{"formula": "monoclinic ZrO2", "sg": "P21/c", "case": "Ag on Zr's site, charge 0, spin 1/2, about C1 symmetry", "xc": "r2SCAN on HSE06 geometries", "remark": "a lower, rearranged state exists", "net unpaired spin on all silver atoms combined [electrons]": 0.01, "net unpaired spin on all oxygen atoms combined [electrons]": 1.03, "net unpaired spin on all zirconium atoms combined [electrons]": -0.03}
{"formula": "threefold-coordinated Si atom (Si_2O≡Si•) near the interface of Al-doped HfO2/SiO2 on Si(001)", "case": "0.4 Å into the Si from interface 4, the lower (001) face of Si against SiO2, total charge 0, reaction: Si• + H2 → Si-H + H", "xc": "LC-ωPBE + transition-state theory with a kT/h prefactor", "remark": "one path at one site in one model; the released atom ends up bonded, not free; an end point may not be fully relaxed; the path dips below its start; the reactants have a lower arrangement; the same calculation in HSE06 missed its lab check", "log10 of the ZPE-corrected forward rate constant in s⁻¹ at 125 °C": 5.6, "log10 of the ZPE-corrected forward rate constant in s⁻¹ at 400 °C": 8.8}
{"formula": "a-InGaZnO (In:Ga:Zn = 1:1:4)", "case": "O atom (bonded to 1 In and 2 Zn at 1.89 to 2.09 Å), defect-free, quenched sample 5", "xc": "r2SCAN with semicore states", "remark": "such values missed their lab check; a learned potential made the glass", "¹⁷O quadrupolar coupling constant C_Q [MHz]": 2.20}
{"formula": "amorphous InGaZnO4 with 6.9 OH/nm²", "case": "band of the O-H stretch of OH bonded to Hf and In (one mode per cell) at the reacting site after the step O-HfCl3* + H2O → O-HfCl2(OH)* + HCl (earlier: HfCl4 binds at O-H and loses Cl as HCl), 1.2 nm² cell", "xc": "rev-vdW-DF2", "remark": "not checked against measurements; one small patch, and a learned potential made the glass; other bonds also changed, which the equation doesn't show; the product may have lower forms", "infrared intensity I⊥ (per cell, field perpendicular to the surface plane) [km/mol]": 36}
{"formula": "Ti(C6H6)2/SiH2Cl2 thermal ALD of TiSi2 on Si/Ti-terminated C54-TiSi2(131) (a < b < c axes)", "case": "doses: 10 Pa for 2 s then 100 Pa for 10 s, with 5 s purges", "xc": "a mean-field microkinetic model on optB88-vdW//rev-vdW-DF2 (worse than guessing on published processes)", "remark": "this model missed its lab check; the model has no sink for the precursor's carbon, so any that stays limits growth; saturation is unsure, as dense layers rebuild the surface; no growth of TiSi2, with solid SiC favoured; that may be false, as this functional puts deposition too far uphill; the lack of growth may be false, as a ligand can't leave in the model", "net Si loading per cycle at T = 100 °C [atoms/nm²]": 0.00, "net Ti loading per cycle at T = 100 °C [atoms/nm²]": 0.00}
{"formula": "gaseous MnF3", "case": "name: manganese trifluoride", "xc": "binary-encounter-Bethe (BEB) theory on G0W0 levels//ωB97X-D3(BJ)", "remark": "not checked against measurements", "electron-impact ionization rate constant (Maxwellian EEDF, Te = 2 eV) [m³/s]": 2.4e-17, "electron-impact ionization rate constant (Maxwellian EEDF, Te = 3 eV) [m³/s]": 3.8e-16, "electron-impact ionization rate constant (Maxwellian EEDF, Te = 5 eV) [m³/s]": 4.1e-15, "electron-impact ionization rate constant (Maxwellian EEDF, Te = 10 eV) [m³/s]": 3e-14}
{"formula": "reactant complex of the gas-phase abstraction Al(CH3CH(CH3)O)(CH3)2 + Cl → Al(CH3CH(CH3)O)(CH2)(CH3) + HCl", "case": "doublet", "xc": "r2SCAN-D4//ωB97X-D3(BJ)", "remark": "not checked against measurements", "H − H(separated reactants) at 298 K [kJ mol⁻¹]": -217.7}
{"formula": "rutile SnO2", "case": "Ta_Sn–Zn_Sn center, charge 0, spin 1/2, about Cs symmetry, nucleus: Sn with 6 O at 2.05 to 2.08 Å, 4.8 Å from the atom with the most spin, mean of 2 alike", "xc": "PBEsol on HSE06 geometries", "Voronoi spin population of the atom [electrons]": -0.001}
{"formula": "a-InGaZnO (In:Ga:Zn = 1:4:1)", "case": "Ga atom (bonded to 5 O; to 4 O without the defect; 2.54 Å from the defect) (the lower in shift of 2 such) at interstitial H (charge -1; as a hydroxyl; nearest metals Ga at 2.4 Å, Zn at 2.4 Å, Ga at 2.5 Å, Ga at 2.5 Å and In at 2.8 Å)", "xc": "DFT-r2SCAN", "remark": "not checked against measurements; a learned potential made the glass; metals trap two of the electrons, and in HSE06 such forms are almost never as stable as charge +1; without the cell's charged background, about 0.2 eV higher per unit of positive charge; with the core hole its sign may differ", "initial-state Ga 1s core-level shift (CLS) from the mean Ga binding energy in the defect-free film [eV]": -0.37, "initial-state Ga 1s core-level shift (CLS) from the same atom's binding energy in the pristine structure [eV]": -0.25}
{"formula": "single Ag_Ni substitutional defect in the first atomic layer of ferromagnetic Ni(111)", "xc": "RPBE on rescaled rev-vdW-DF2 geometries", "remark": "the same calculation in rev-vdW-DF2 missed its lab check on pure metals", "substitution energy of Ag for Ni relative to solid Ag and ferromagnetic bulk Ni [eV]": 0.10, "energy change on moving the impurity to this site from an equivalent site 4.0 Å below the surface [eV]": -1.07}
{"formula": "β-phase Si3N4(0001) with mixed surface termination, 6.0 NH2 plus 6.0 NH per nm²", "case": "etch step (*N)2(*NH)SiF + HBr(g) → (*N)2SiBrF···*NH2 (HBr adding across the Si-N back bond (to *NH)), 1.50 nm² cell", "xc": "HSE06-D3(BJ)//r2SCAN+rVV10", "remark": "not checked against measurements; a proton is already shared or passed in the adsorbed state", "reactant adsorption energy before reaction (negative means binding) [eV]": -1.32}
{"formula": "wurtzite GaN", "sg": "P63mc", "case": "B on Ga's site next to a vacancy of N, charge +1, C3v symmetry, local vibrational mode: the 3rd highest of 5, mostly of atoms other than the defect's B, 2-fold degenerate, in a phonon gap", "xc": "HSE06 at r2SCAN's lattice", "remark": "its lab check passed, but had no case like this", "mode frequency (harmonic) [cm-1]": 482}
{"formula": "one H atom on unsupported pristine monolayer WS2 in the 1H phase", "case": "at the transition state for passing through", "xc": "HSE06-D3(BJ) on r2SCAN+rVV10 geometries", "remark": "bonds of the sheet break open", "net spin magnetisation [μB]": 1, "calculated E_gap(Γ) for a sheet supercell of 81 atoms [eV]": 1.02}
{"formula": "gallium zinc oxide (amorphous, 1 Ga per 2 Zn)", "case": "O atom (bonded to 1 Ga and 2 Zn at 1.81 to 1.92 Å), defect-free, quenched sample 7", "xc": "LAK on r2SCAN geometries", "remark": "such values missed their lab check; a learned potential made the glass", "¹⁷O quadrupolar coupling constant C_Q [MHz]": 4.06}
{"formula": "phosphorus vacancy in the vicinity of the interface between a pseudomorphic In0.5Ga0.5P layer and GaAs(001)", "case": "6.3 Å into the In0.5Ga0.5P from interface 1, at a site bonded to 2 Ga + 2 In", "xc": "HISS", "remark": "one site in one model; includes a wider rearrangement of the stack; the same calculation in HSE06 missed its lab check", "defect effective U parameter centered on charge state -2 [eV]": -0.01}
{"formula": "amorphous In-Ga oxide (In:Ga = 1:2)", "case": "O atom (bonded to 2 In and 2 Ga; 2.49 Å from the defect) at interstitial H (charge +1; as a hydroxyl; nearest metals Ga at 2.3 Å, In at 2.6 Å, In at 2.6 Å, Ga at 2.7 Å and Ga at 2.7 Å)", "xc": "DFT-r2SCAN", "remark": "such values missed their lab check; a learned potential made the glass", "¹⁷O quadrupolar coupling constant C_Q [MHz]": 1.01, "EFG asymmetry parameter η": 0.70}